Relaxed structures from a DFT study of these cases:
- an O vacancy with added 2 H near the interface of Al2O3 on Ge(001)
- an O vacancy near the interface of Al2O3 on Ge(001)

They can include metastable forms and reference structures, such as a clean host or a free molecule. Learned potentials proposed many of the starting structures, and made any amorphous part.

A periodic cell (Al52Ge96H6O89, charge +2), relaxed in r2SCAN:
243
Lattice="11.3521 0 0 0 11.3521 0 0.9681 0.4424 29.8057" pbc="T T T"
O 8.542 8.692 0.085
Ge 5.029 10.55 0.427
Ge 2.051 1.942 0.508
Ge 4.389 4.196 0.5
Ge 7.473 1.394 0.7
Ge 10.581 4.846 0.727
Ge 1.063 6.506 0.819
Ge 7.458 7.407 0.85
Ge 9.882 9.68 0.887
Ge 3.344 0.285 1.873
Ge 5.962 2.89 1.924
Ge 0.278 2.994 1.901
Ge 3.066 5.7 1.96
Ge 5.826 8.767 1.978
Ge 8.84 5.807 2.105
Ge 0.237 8.432 2.077
Ge 8.757 11.372 2.193
Ge 1.757 10.076 3.204
Ge 4.465 7.21 3.324
Ge 10.279 1.504 3.372
Ge 7.333 4.36 3.365
Ge 4.621 1.545 3.495
Ge 1.745 4.253 3.452
Ge 7.327 9.954 3.543
Ge 10.18 7.185 3.618
Ge 3.077 8.631 4.747
Ge 0.358 0.079 4.752
Ge 8.795 2.917 4.765
Ge 5.926 5.801 4.766
Ge 5.968 0.078 4.9
Ge 3.144 2.887 4.891
Ge 0.305 5.691 4.856
Ge 8.761 8.593 4.966
Ge 10.211 4.294 6.234
Ge 4.549 4.364 6.227
Ge 1.696 7.181 6.216
Ge 4.513 9.989 6.225
Ge 10.254 10.05 6.227
Ge 1.724 1.446 6.268
Ge 7.412 1.507 6.254
Ge 7.339 7.139 6.287
Ge 0.273 2.875 7.641
Ge 5.961 2.927 7.637
Ge 8.792 5.705 7.646
Ge 3.124 5.76 7.635
Ge 0.269 8.579 7.635
Ge 5.923 8.584 7.655
Ge 3.133 11.377 7.672
Ge 8.837 11.441 7.66
Ge 1.711 4.297 9.042
Ge 7.386 9.998 9.045
Ge 4.556 1.471 9.06
Ge 10.225 1.495 9.096
Ge 7.378 4.313 9.066
Ge 10.21 7.133 9.057
Ge 4.532 7.155 9.062
Ge 1.703 9.96 9.055
Ge 11.677 11.414 10.443
Ge 3.111 2.859 10.48
Ge 8.764 2.893 10.486
Ge 11.647 5.704 10.466
Ge 5.969 5.75 10.452
Ge 3.09 8.521 10.465
Ge 8.763 8.533 10.462
Ge 6.003 11.433 10.484
Ge 4.569 4.307 11.826
Ge 4.532 9.958 11.792
Ge 10.23 9.988 11.765
Ge 1.705 1.427 11.943
Ge 10.195 4.3 11.872
Ge 1.717 7.09 11.92
Ge 7.346 7.125 11.94
Ge 7.383 1.514 11.967
Ge 11.599 8.575 13.192
Ge 8.876 11.362 13.227
Ge 11.536 2.828 13.309
Ge 3.167 5.618 13.309
Ge 8.795 5.686 13.336
Ge 5.866 8.573 13.284
Ge 3.215 11.335 13.29
Ge 5.917 2.98 13.361
Ge 10.171 7.263 14.649
Ge 1.718 9.86 14.64
Ge 7.321 10.065 14.553
Ge 4.579 1.446 14.749
Ge 1.732 4.138 14.682
Ge 10.217 1.336 14.838
Ge 4.55 7.052 14.771
Ge 7.493 4.218 14.874
Ge 11.747 5.837 15.798
Ge 6.478 0.515 15.922
Ge 0.782 0.27 16.014
Ge 2.544 2.136 15.955
Ge 8.622 8.668 16.001
Ge 8.328 2.233 16.134
Ge 6.415 6.056 16.082
Ge 2.84 8.249 16.095
O 7.54 7.359 16.7
O 1.458 7.044 16.803
H 10.982 5.208 17.006
H 6.128 11.511 17.345
O 3.502 9.098 17.444
O 9.13 9.644 17.357
O 6.245 3.377 17.518
O 2.583 2.363 17.704
O 8.765 2.375 17.948
O 5.93 6.052 17.856
O 0.746 11.066 17.934
H 11.023 3.776 17.986
O 6.4 9.31 18.177
H 1.358 0.367 18.316
Al 1.054 6.806 18.573
Al 6.656 7.577 18.566
Al 5.665 4.515 18.655
Al 4.698 9.215 18.666
Al 7.034 2.401 18.811
Al 1.861 3.409 18.791
O 11.344 3.377 18.82
O 1.928 5.221 18.804
O 5.811 1.226 19.004
Al 8.447 9.533 18.989
O 1.317 8.354 19.232
O 10.766 6.306 19.327
O 8.2 7.766 19.398
Al 11.798 9.835 19.416
Al 9.76 2.196 19.522
O 5.094 7.789 19.634
O 10.143 9.311 19.808
O 4.444 4.708 19.861
O 4.378 10.455 19.894
O 6.808 3.902 19.984
O 7.658 10.644 20.117
Al 5.962 11.303 20.075
O 8.116 1.814 20.226
Al 11.019 4.799 20.241
O 10.609 0.892 20.27
Al 9.818 7.59 20.338
O 2.406 3.2 20.416
Al 2.799 5.051 20.438
O 9.692 3.749 20.63
O 1.4 10.754 20.694
Al 3.114 10.542 21.139
O 3.038 6.645 21.181
Al 5.637 4.41 21.305
O 1.021 5.164 21.269
Al 4.619 7.594 21.343
Al 8.192 3.18 21.427
Al 8.057 0.36 21.551
Al 11.616 0.535 21.633
O 5.677 6.136 21.686
O 11.166 7.534 21.724
O 6.22 0.497 21.794
O 8.812 6.966 21.784
Al 1.422 6.797 21.941
Al 2.714 2.451 22.003
O 3.528 9.054 22.031
O 3.445 0.717 22.053
O 4.523 3.333 22.165
O 6.263 8.462 22.177
Al 7.118 6.919 22.301
O 0.964 1.95 22.39
O 7.219 4.244 22.426
O 8.686 1.756 22.506
O 8.325 10.389 22.817
Al 4.961 0.686 23.029
Al 10.04 7.161 23.071
O 11.225 10.955 23.127
Al 6.756 9.658 23.359
O 2.553 3.308 23.603
O 1.681 6.811 23.611
Al 3.842 9.131 23.792
O 5.171 10.425 23.764
Al 4.273 3.483 23.946
O 7.436 6.448 23.977
Al 9.746 10.316 24.023
Al 0.863 2.725 24.122
Al 8.838 1.897 24.241
Al 7.109 4.601 24.184
O 10.378 5.826 24.213
O 9.937 8.508 24.184
O 4.846 1.84 24.346
O 10.273 2.931 24.408
O 4.456 7.657 24.389
O 7.369 2.797 24.638
O 5.297 4.822 24.565
O 2.588 10.079 24.647
Al 1.028 10.965 24.559
Al 12.119 5.97 24.735
O 7.096 9.038 25
O 9.015 11.654 25.005
O 1.291 1.265 25.099
O 12.164 4.287 25.216
Al 9.949 4.43 25.412
Al 4.875 6.392 25.473
Al 7.666 7.379 25.473
O 11.183 10.105 25.556
O 8.161 4.755 25.725
Al 10.708 8.289 25.959
Al 5.183 1.463 26.095
O 11.997 7.007 26.153
O 6.577 11.71 26.224
Al 7.302 3.274 26.41
Al 6.438 9.961 26.431
Al 3.219 10.168 26.406
O 3.717 0.593 26.478
O 6.324 6.839 26.516
O 9.075 7.624 26.463
O 2.749 3.131 26.653
O 3.726 5.904 26.716
Al 2.128 1.467 26.83
O 5.638 2.994 26.832
Al 8.391 11.719 26.77
O 8.473 2.173 27.023
Al 0.89 3.863 26.998
O 2.733 8.522 26.972
O 4.853 9.6 26.988
O 10.427 4.06 27.073
O 1.679 10.98 27.239
Al 2.113 6.854 27.292
O 7.958 9.977 27.393
O 11.935 2.198 27.54
Al 11.26 10.606 27.457
O 9.992 0.427 27.576
Al 3.443 4.373 27.634
O 10.729 8.942 27.657
Al 10.133 2.296 27.819
O 1.755 5.11 27.892
Al 9.012 8.661 28.013
Al 6.385 6.798 28.327
Al 3.858 8.607 28.461
O 2.62 1.354 28.948
O 6.234 5.157 28.894
O 7.992 7.437 28.915
H 5.548 10.501 28.885
O 2.528 7.336 28.987
Al 2.12 11.037 29.018
O 5.231 7.779 29.081
H 10.951 5.033 29.164
O 11.757 10.809 29.326
O 3.939 3.764 29.365
O 9.634 2.59 29.496
O 3.287 9.923 29.472
O 7.327 0.719 29.654

A periodic cell (Al52Ge96H6O89, charge +2), relaxed in r2SCAN:
243
Lattice="11.3521 0 0 0 11.3521 0 0.9681 0.4424 29.8057" pbc="T T T"
O 8.517 8.711 0.071
Ge 5.017 10.548 0.407
Ge 2.047 1.943 0.51
Ge 4.389 4.214 0.484
Ge 7.453 1.396 0.693
Ge 10.575 4.852 0.731
Ge 1.058 6.511 0.826
Ge 7.449 7.41 0.834
Ge 9.864 9.678 0.889
Ge 3.338 0.284 1.868
Ge 5.953 2.902 1.917
Ge 0.271 2.998 1.903
Ge 3.061 5.704 1.963
Ge 5.813 8.769 1.964
Ge 8.83 5.815 2.101
Ge 0.22 8.435 2.083
Ge 8.745 11.381 2.188
Ge 1.742 10.084 3.207
Ge 4.454 7.22 3.324
Ge 10.265 1.513 3.375
Ge 7.322 4.369 3.365
Ge 4.609 1.554 3.489
Ge 1.736 4.257 3.453
Ge 7.312 9.959 3.535
Ge 10.165 7.187 3.622
Ge 3.064 8.639 4.75
Ge 0.343 0.088 4.757
Ge 8.781 2.927 4.77
Ge 5.913 5.81 4.768
Ge 5.954 0.085 4.898
Ge 3.131 2.891 4.891
Ge 0.292 5.695 4.86
Ge 8.745 8.601 4.964
Ge 10.197 4.303 6.243
Ge 4.531 4.372 6.226
Ge 1.68 7.189 6.219
Ge 4.497 10 6.231
Ge 10.235 10.057 6.229
Ge 1.71 1.457 6.273
Ge 7.395 1.514 6.258
Ge 7.324 7.148 6.291
Ge 5.941 2.937 7.638
Ge 3.105 5.767 7.638
Ge 0.25 8.586 7.639
Ge 0.258 2.884 7.653
Ge 8.777 5.718 7.653
Ge 5.91 8.594 7.662
Ge 3.113 11.387 7.681
Ge 8.818 11.447 7.666
Ge 4.538 1.483 9.068
Ge 10.209 1.497 9.102
Ge 1.691 4.314 9.057
Ge 7.36 4.321 9.068
Ge 10.191 7.149 9.07
Ge 4.513 7.163 9.064
Ge 1.676 9.972 9.063
Ge 7.367 10.008 9.061
Ge 3.087 2.866 10.489
Ge 8.741 2.893 10.483
Ge 11.622 5.722 10.485
Ge 5.954 5.762 10.453
Ge 3.071 8.535 10.462
Ge 8.754 8.553 10.485
Ge 5.983 11.446 10.498
Ge 11.648 11.416 10.465
Ge 4.558 4.313 11.822
Ge 4.496 9.981 11.797
Ge 10.203 10.009 11.821
Ge 10.164 4.297 11.871
Ge 1.689 7.129 11.927
Ge 7.325 7.144 11.946
Ge 1.675 1.437 11.957
Ge 7.38 1.512 11.983
Ge 11.603 8.619 13.248
Ge 11.48 2.818 13.315
Ge 3.143 5.637 13.274
Ge 8.762 5.678 13.332
Ge 5.851 8.614 13.28
Ge 3.176 11.338 13.311
Ge 8.86 11.39 13.309
Ge 5.908 2.975 13.355
Ge 1.722 4.126 14.609
Ge 10.154 7.242 14.63
Ge 7.284 10.079 14.623
Ge 4.56 1.452 14.736
Ge 4.511 7.092 14.719
Ge 1.663 9.963 14.736
Ge 10.252 1.332 14.939
Ge 7.469 4.201 14.883
Ge 11.754 5.817 15.75
Ge 2.555 2.18 15.942
Ge 6.441 0.56 15.994
Ge 6.352 6.065 16.006
Ge 8.609 8.621 15.992
Ge 2.845 8.306 16.077
Ge 8.322 2.237 16.2
Ge 0.748 0.277 16.306
O 1.445 7.061 16.737
O 7.521 7.299 16.693
H 11.041 5.187 17.003
O 3.572 9.083 17.442
O 9.15 9.559 17.352
H 6.056 11.58 17.425
O 2.944 2.86 17.525
O 6.198 3.281 17.52
O 5.807 6.051 17.77
H 11.054 3.685 18.038
O 11.825 11.105 17.977
O 8.738 2.367 18.051
O 6.475 9.28 18.169
Al 0.965 6.865 18.47
Al 6.661 7.517 18.512
Al 5.586 4.507 18.553
Al 1.93 3.482 18.688
O 1.928 5.294 18.739
Al 4.77 9.244 18.657
Al 6.97 2.491 18.94
O 11.44 3.322 18.864
Al 8.4 9.5 18.953
O 1.255 8.389 19.145
O 10.776 6.259 19.331
Al 11.751 9.898 19.295
O 5.651 1.478 19.445
O 8.187 7.716 19.385
Al 9.71 2.167 19.596
O 5.116 7.79 19.614
H 3.478 2.36 19.824
O 4.359 4.67 19.805
O 10.119 9.281 19.83
O 6.76 4.099 19.872
O 4.442 10.47 19.903
O 7.696 10.755 20.018
O 2.608 2.673 20.166
Al 2.881 5.401 20.247
Al 5.996 11.37 20.228
O 8.058 1.949 20.347
Al 11.112 4.786 20.259
Al 9.797 7.564 20.319
O 10.261 0.762 20.566
O 9.813 3.717 20.727
O 1.377 10.781 20.676
O 3.034 6.854 21.138
Al 3.11 10.569 21.104
O 1.277 5.013 21.16
Al 5.669 4.447 21.265
Al 8.439 0.333 21.433
Al 4.679 7.72 21.35
Al 8.353 3.157 21.637
Al 11.624 0.487 21.669
O 5.657 6.177 21.681
O 11.189 7.3 21.724
O 8.798 6.997 21.784
Al 2.739 2.42 22.023
Al 1.471 6.703 21.982
O 6.324 11.567 22.005
O 3.493 0.717 22.065
O 4.509 3.376 22.121
O 6.275 8.532 22.134
O 3.583 9.142 22.056
O 0.968 1.978 22.316
Al 7.105 6.976 22.296
O 7.239 4.25 22.405
O 8.764 1.712 22.595
O 8.518 10.339 22.702
Al 4.967 0.638 23.104
Al 10.023 7.096 23.076
Al 6.8 9.864 23.19
O 11.295 10.938 23.169
O 2.563 3.275 23.601
O 1.78 6.625 23.624
Al 3.88 9.147 23.822
Al 4.287 3.501 23.916
O 5.169 10.422 23.902
O 7.454 6.459 23.956
Al 9.796 10.269 24.016
Al 0.869 2.71 24.137
Al 7.118 4.617 24.18
O 10.392 5.77 24.214
O 10.033 8.462 24.163
O 4.849 1.864 24.346
Al 8.846 1.855 24.331
O 4.462 7.634 24.345
O 10.284 2.905 24.44
O 5.309 4.828 24.55
O 7.369 2.803 24.61
Al 1.054 10.944 24.608
O 2.595 10.054 24.674
Al 12.127 5.922 24.761
O 7.156 9.114 24.863
O 9.011 11.579 25.006
O 1.312 1.256 25.097
O 0.833 4.247 25.235
Al 9.943 4.407 25.436
Al 7.656 7.465 25.41
Al 4.877 6.399 25.459
O 11.186 10.088 25.578
O 8.163 4.745 25.723
Al 10.722 8.272 25.959
Al 5.181 1.474 26.104
O 12.013 6.997 26.144
O 6.584 11.734 26.21
Al 6.432 9.974 26.313
Al 7.307 3.264 26.389
O 9.067 7.64 26.418
Al 3.237 10.162 26.418
O 3.723 0.591 26.487
O 6.333 6.893 26.472
O 2.757 3.12 26.68
O 3.741 5.9 26.712
O 5.654 2.996 26.839
Al 8.393 11.678 26.769
Al 2.138 1.459 26.854
O 8.523 2.153 26.912
O 4.875 9.587 26.936
Al 0.898 3.849 27.018
O 2.746 8.513 26.978
O 10.437 4.062 27.091
O 1.68 10.971 27.239
Al 2.127 6.848 27.298
O 7.931 9.951 27.34
O 11.928 2.178 27.533
Al 11.258 10.582 27.477
Al 3.457 4.374 27.641
O 9.98 11.75 27.6
O 10.725 8.913 27.664
Al 10.133 2.278 27.81
O 1.765 5.11 27.891
Al 8.996 8.656 27.986
Al 6.391 6.81 28.291
Al 3.866 8.596 28.463
O 2.61 1.351 28.947
O 6.205 5.167 28.853
O 8.001 7.426 28.893
H 5.554 10.5 28.858
O 2.54 7.329 28.993
Al 2.121 11.03 29.023
O 5.249 7.786 29.069
H 10.954 5.04 29.165
O 11.76 10.789 29.328
O 3.94 3.763 29.366
O 9.582 2.598 29.457
O 3.303 9.925 29.453
O 7.315 0.723 29.635

A periodic cell (Al52Ge96H6O89, charge +2), relaxed in r2SCAN:
243
Lattice="11.3521 0 0 0 11.3521 0 0.9681 0.4424 29.8057" pbc="T T T"
O 8.52 8.718 0.067
Ge 5.005 10.565 0.406
Ge 2.037 1.94 0.522
Ge 4.385 4.222 0.497
Ge 7.451 1.407 0.696
Ge 10.569 4.875 0.732
Ge 1.058 6.528 0.826
Ge 7.448 7.425 0.829
Ge 9.858 9.686 0.892
Ge 3.337 0.305 1.883
Ge 5.955 2.922 1.924
Ge 0.263 3.02 1.904
Ge 3.057 5.725 1.968
Ge 5.808 8.787 1.955
Ge 8.827 5.842 2.107
Ge 0.218 8.455 2.088
Ge 8.745 0.047 2.19
Ge 1.732 10.117 3.213
Ge 4.445 7.252 3.324
Ge 10.254 1.545 3.378
Ge 7.315 4.402 3.37
Ge 4.605 1.587 3.498
Ge 1.726 4.287 3.457
Ge 7.301 9.986 3.533
Ge 10.159 7.218 3.628
Ge 0.335 0.131 4.763
Ge 8.774 2.965 4.774
Ge 5.907 5.851 4.77
Ge 3.06 8.678 4.751
Ge 5.952 0.12 4.901
Ge 3.126 2.933 4.898
Ge 0.287 5.732 4.864
Ge 8.739 8.641 4.967
Ge 10.187 4.349 6.245
Ge 4.52 4.426 6.233
Ge 1.668 7.241 6.219
Ge 4.487 10.047 6.234
Ge 10.222 10.107 6.234
Ge 1.699 1.509 6.28
Ge 7.383 1.56 6.261
Ge 7.313 7.196 6.295
Ge 5.932 2.991 7.64
Ge 3.095 5.833 7.643
Ge 11.596 8.647 7.641
Ge 8.808 0.152 7.673
Ge 0.249 2.944 7.661
Ge 8.771 5.772 7.656
Ge 5.903 8.65 7.667
Ge 3.107 11.444 7.682
Ge 4.526 1.546 9.072
Ge 10.195 1.563 9.107
Ge 1.678 4.389 9.061
Ge 7.349 4.381 9.068
Ge 4.493 7.238 9.073
Ge 10.178 7.216 9.068
Ge 1.664 10.044 9.067
Ge 7.353 10.072 9.069
Ge 5.939 5.829 10.443
Ge 5.971 0.165 10.509
Ge 3.075 2.942 10.486
Ge 8.728 2.961 10.491
Ge 11.614 5.808 10.49
Ge 3.064 8.63 10.479
Ge 8.746 8.623 10.488
Ge 11.639 11.493 10.47
Ge 4.551 4.382 11.819
Ge 4.476 10.081 11.837
Ge 10.193 10.088 11.823
Ge 10.147 4.386 11.864
Ge 1.676 7.232 11.935
Ge 7.295 7.221 11.93
Ge 1.658 1.532 11.958
Ge 7.366 1.582 11.996
Ge 3.144 5.737 13.248
Ge 11.47 2.921 13.314
Ge 8.731 5.766 13.31
Ge 5.845 8.691 13.289
Ge 11.587 8.723 13.272
Ge 3.16 11.482 13.347
Ge 8.852 11.459 13.317
Ge 5.896 3.053 13.365
Ge 1.69 4.292 14.587
Ge 10.098 7.338 14.603
Ge 7.267 10.159 14.638
Ge 4.498 7.168 14.719
Ge 4.539 1.591 14.807
Ge 1.668 10.082 14.761
Ge 10.201 1.465 14.933
Ge 7.465 4.278 14.87
Ge 11.686 5.941 15.724
Ge 6.417 0.634 16.003
Ge 2.526 2.425 15.966
Ge 6.334 6.115 16.005
Ge 8.585 8.697 16.011
Ge 2.849 8.415 16.058
Ge 0.806 0.539 16.205
Ge 8.27 2.318 16.227
O 1.349 7.284 16.609
O 7.495 7.357 16.688
H 11.093 5.314 17.01
O 3.631 9.125 17.43
O 9.18 9.598 17.386
H 6.066 11.607 17.432
O 6.171 3.207 17.521
O 2.49 2.924 17.678
H 2.196 4.992 17.838
O 5.853 6.012 17.783
O 8.68 2.33 18.043
O 0.807 0.378 18.17
O 6.51 9.285 18.215
Al 0.923 7.098 18.366
O 2.132 5.713 18.49
Al 6.68 7.503 18.524
Al 5.611 4.457 18.552
Al 4.795 9.246 18.681
Al 1.475 2.011 18.764
O 1.21 8.663 18.943
Al 6.983 2.429 18.957
Al 8.391 9.487 18.98
O 11.395 2.997 19.094
O 10.883 6.276 19.267
O 8.227 7.688 19.367
Al 11.702 10.075 19.404
O 5.66 1.429 19.486
Al 9.782 2.223 19.565
O 5.132 7.765 19.597
H 3.55 2.127 19.809
O 4.345 4.522 19.768
O 6.766 4.044 19.872
O 10.121 9.296 19.858
Al 11.169 4.596 20.003
O 4.439 10.44 19.953
Al 2.871 5.317 20.054
O 7.697 10.728 20.06
O 2.636 2.143 20.174
O 8.112 1.911 20.335
Al 9.84 7.519 20.311
Al 6.003 11.335 20.296
O 10.294 0.697 20.549
O 9.747 3.816 20.698
O 1.379 10.801 20.751
O 1.324 4.913 20.913
O 3.024 6.769 21.005
Al 3.12 10.515 21.174
Al 5.648 4.37 21.256
Al 4.654 7.637 21.323
Al 8.52 0.317 21.41
Al 8.368 3.156 21.603
O 5.655 6.116 21.648
Al 11.598 0.489 21.747
O 11.232 7.251 21.689
O 8.815 6.99 21.78
Al 1.483 6.529 21.874
Al 2.761 2.308 22.036
O 4.499 3.282 22.108
O 6.271 8.477 22.126
O 3.57 9.046 22.069
O 6.303 11.5 22.067
O 3.479 0.597 22.208
O 0.961 1.964 22.345
Al 7.11 6.925 22.277
O 7.208 4.187 22.401
O 8.82 1.703 22.574
O 8.541 10.317 22.693
Al 10.065 7.054 23.048
Al 4.969 0.559 23.191
Al 6.814 9.821 23.166
O 11.295 10.908 23.207
O 1.818 6.406 23.511
O 2.58 3.202 23.609
Al 3.883 9.074 23.837
Al 4.295 3.443 23.91
O 7.446 6.405 23.941
Al 9.793 10.223 24.024
O 5.182 10.333 23.956
O 10.073 8.419 24.146
Al 0.886 2.675 24.155
Al 7.122 4.564 24.17
O 10.413 5.736 24.207
Al 8.869 1.82 24.313
O 4.872 1.825 24.385
O 4.445 7.56 24.363
O 10.304 2.866 24.459
O 7.393 2.758 24.611
O 5.315 4.769 24.551
Al 1.065 10.903 24.637
Al 0.807 5.864 24.726
O 2.604 10.007 24.685
O 7.197 9.067 24.845
O 9.023 11.548 25.004
O 1.324 1.217 25.118
O 0.85 4.205 25.248
Al 9.958 4.376 25.433
Al 7.677 7.411 25.393
Al 4.897 6.336 25.467
O 11.193 10.045 25.596
O 8.175 4.71 25.713
Al 10.748 8.227 25.946
Al 5.2 1.446 26.14
O 12.071 6.977 26.085
O 6.599 11.697 26.212
Al 6.449 9.934 26.285
Al 7.332 3.227 26.387
O 9.091 7.596 26.403
Al 3.26 10.135 26.423
O 3.738 0.562 26.512
O 6.354 6.853 26.47
O 2.768 3.091 26.707
O 3.761 5.868 26.731
Al 8.408 11.644 26.766
Al 2.145 1.431 26.864
O 8.537 2.116 26.928
O 5.687 2.964 26.865
O 4.899 9.556 26.941
Al 0.902 3.824 27.029
O 2.767 8.491 26.986
O 10.443 4.038 27.095
O 1.692 10.94 27.248
Al 2.149 6.826 27.289
O 7.949 9.911 27.323
O 11.936 2.153 27.547
Al 11.27 10.535 27.485
O 9.994 11.709 27.606
Al 3.453 4.355 27.66
O 10.75 8.854 27.667
Al 10.142 2.245 27.814
O 1.764 5.095 27.893
Al 9.014 8.619 27.967
Al 6.407 6.791 28.29
Al 3.89 8.575 28.466
O 6.21 5.156 28.867
O 8.019 7.407 28.893
H 5.541 10.531 28.852
O 2.614 1.329 28.971
O 2.561 7.304 28.992
Al 2.134 11.004 29.029
O 5.274 7.773 29.078
H 10.944 5.061 29.167
O 11.772 10.762 29.329
O 3.937 3.758 29.385
O 9.596 2.585 29.461
O 3.318 9.9 29.461
O 7.308 0.738 29.645
